## (112̄0)-oriented As₃Ga₂In surface (P3m1, No. 156), 8.2 Å film
optB88-vdW results
electron affinity χ: 3.89 eV

## (100)-oriented Cd₂Hg₂S₅Zn surface (Imm2, No. 44), 8.1 Å film
rSCAN results
electron affinity χ: 4.48 eV

## (100)-oriented AlB₂N₃ surface (Imm2, No. 44), 8.2 Å film
LAK results
electron affinity χ: 2.95 eV

## (010)-oriented As₂S₃Sb₂Te₃ surface (C2/m, No. 12), 4.0 Å film
DFT-PBE results
electron affinity χ: 3.82 eV